First-principles data

gallium nitride, defect pair of a vacant Ga site and a Fe substitutional on Ga, charge -2, spin 3, about C1 symmetry, nucleus: Ga with 4 N at 1.90 to 1.96 Å, 3.17 Å from the atom with the most spin; DD-PBE0 on HSE06 geometries; ⁶⁹Ga quadrupole coupling constant: -16.6 MHz; net spin within the atom's Voronoi cell: 0.006 electrons